CuGeS7Y3 (P6_3, hexagonal), Ge antisite on the Y site by r²SCAN with HSE06 band edges -> emission width at 300 K (electron capture at charge 0) 0.35 eV